Simulation summary

crystal & space group & system & theory & remark & a$_{iso}$(²⁷Al) [MHz] & ²⁷Al anisotropic hyperfine constant b (A∥ = a + 2b) [MHz] \\
\hline
diamond-cubic Ge & Fd-3m & Al on Ge's site next to S on Ge's site, at the measured lattice, charge 0, spin 1/2, about C3v symmetry, nucleus: Al with 1 S at 2.41 Å and 3 Ge at 2.46 Å, part of the defect, 3.95 Å from the atom with the most spin & PBEsol on HSE06 geometries & the cell is far too small for this state; sensitive to the k-mesh; the isotropic part lacks core polarization & 7.87 & 0.96 \\
alpha-Al$_{2}$O$_{3}$ & R$\bar{3}$c & Tc$_\text{Al}$ defect, charge 0, spin 1, about C1 symmetry, nucleus: Al with 6 O at 1.85 to 1.99 Å, 3.53 Å from the atom with the most spin & HSE06 & the isotropic part lacks core polarization & 6.51 & 0.82 \\
β-Ga2O3 & C2/m & Al on Ga's site next to Li on Ga's site, charge 0, spin 1, on the Ga site with 4 O at a mean 1.84 Å and the Ga site with 6 O at a mean 2.00 Å, about C1 symmetry, nucleus: Al with 6 O at 1.88 to 1.99 Å, part of the defect, 3.65 Å from the atom with the most spin & r2SCAN on HSE06 geometries & the isotropic part lacks core polarization & -9.70 & 0.45 \\
anatase TiO$_{2}$ & - & (N$_\text{O}$–Al$_\text{Ti}$) defect complex, charge +1, spin 1/2, about Cs symmetry, nucleus: Al with 4 O at 1.77 to 1.89 Å and 1 N at 1.88 Å, part of the defect, 1.88 Å from the atom with the most spin & DD-PBE0 on HSE06 geometries & the isotropic part lacks core polarization & -21.7 & 0.79 \\
h-BN & P6$_{3}$/mmc & (B$_\text{N}$–Al$_\text{B}$) defect complex, at the measured lattice, charge -1, spin 1/2, about Cs symmetry, nucleus: Al with 3 N at 1.77 to 2.05 Å and 1 B at 1.91 Å, part of the defect, 1.91 Å from the atom with the most spin & r2SCAN on HSE06 geometries & the isotropic part lacks core polarization & 272 & 23.5 \\
wurtzite AlN & - & Sb$_\text{N}$ defect, charge +3, spin 3/2, about C3v symmetry, nucleus: Al with 4 N at 1.84 to 1.96 Å and 1 Al at 2.55 Å, 4.62 Å from the atom with the most spin, mean of 3 alike & HSE06 & the ground state is unsure; the isotropic part lacks core polarization & 3.50 & 0.98 \\
beta-Si$_{3}$N$_{4}$ & - & (Ti$_\text{Si}$–Al$_\text{Si}$) defect complex, charge 0, spin 1/2, about C1 symmetry, nucleus: Al with 4 N at 1.81 to 1.90 Å, part of the defect, 1.9 Å from the atom with the most spin & PBEsol on HSE06 geometries & the isotropic part lacks core polarization & -12.8 & 0.33 \\
HfZrO$_{4}$ & Pc & (H$_\text{i}$–Al$_\text{Hf}$) defect complex, polar orthorhombic phase, Hf and Zr in alternate (001) planes, charge +1, spin 1/2, about C1 symmetry, nucleus: Al with 6 O at 1.86 to 2.14 Å and 1 H at 2.13 Å, part of the defect, 2.14 Å from the atom with the most spin & HSE06 & a lower, rearranged state exists; the isotropic part lacks core polarization & -13.1 & 0.97 \\
monoclinic ZrO2 & P21/c & Al on Zr's site next to La on Zr's site, charge -1, spin 1/2, about C1 symmetry, nucleus: Al with 6 O at 1.86 to 2.16 Å, part of the defect, 1.88 Å from the atom with the most spin & DD-PBE0 on HSE06 geometries & this charge is never the stable one; the isotropic part lacks core polarization & -12.0 & 0.85 \\
zircon-type HfSiO$_{4}$ & - & (Y$_\text{Hf}$–Al$_\text{Si}$) defect complex, charge -1, spin 1/2, about Cs symmetry, nucleus: Al with 4 O at 1.70 to 1.79 Å, part of the defect, 1.79 Å from the atom with the most spin & DD-PBE0 on HSE06 geometries & the isotropic part lacks core polarization & -23.1 & 1.51 \\
hexagonal GeO$_{2}$ & - & (Si$_\text{Ge}$–Al$_\text{Ge}$) defect complex, charge +1, spin 1, about C1 symmetry, nucleus: Al with 4 O at 1.68 to 1.84 Å, part of the defect, 1.84 Å from the atom with the most spin & PBEsol on HSE06 geometries & the isotropic part lacks core polarization & -19.3 & -0.29 \\